First-principles data

According to SevenNet-l3i5 (machine-learned potential), IrBi2 [C2/m] (remark: without LO-TO splitting) has a highest phonon wavenumber at q = 0 (without LO–TO splitting) of 138 cm^-1.
At the GGA-PBEsol level, SrCu3 [R-3m, no. 166] (remark: without LO-TO splitting) shows a highest phonon wavenumber at q = 0 (without LO–TO splitting) of 238 cm^-1.
According to MACE-MPA-0 (machine-learned potential), CaCoNiSiGe [P4mm, no. 99] (remark: without LO-TO splitting) has a highest phonon wavenumber at q = 0 (without LO–TO splitting) of 321 cm^-1.
At the PET-OMAD-S+D3(BJ) (machine-learned potential) level, gray As [R-3m] (+2% uniaxial strain along [1-100]) (remark: doubtful: it relaxed to a cell whose proportions differ from the given one's by over 8%; without LO-TO splitting) shows a highest phonon wavenumber at q = 0 (without LO–TO splitting) of 226 cm^-1. In experiments on unstrained As (A7, R-3m), the highest zone-centre phonon is 257 cm⁻¹ (A1g mode, approximate, Raman spectroscopy).
According to PET-OMat-S (machine-learned potential), HfTa2VC3 [R3m, no. 160] (remark: without LO-TO splitting) has a highest phonon wavenumber at q = 0 (without LO–TO splitting) of 694 cm^-1.
According to GGA-PBEsol, Sb2SSe2 [Cc, no. 9] (remark: without LO-TO splitting) has a highest phonon wavenumber at q = 0 (without LO–TO splitting) of 280 cm^-1.
According to GGA-PBEsol, Cs2AgAuS2 [P-6m2] (remark: without LO-TO splitting) has a highest phonon wavenumber at q = 0 (without LO–TO splitting) of 212 cm^-1.
According to rVV10, C10CdMn2O10 [P-1, no. 2] (remark: without LO-TO splitting) has a highest phonon wavenumber at q = 0 (without LO–TO splitting) of 2040 cm^-1.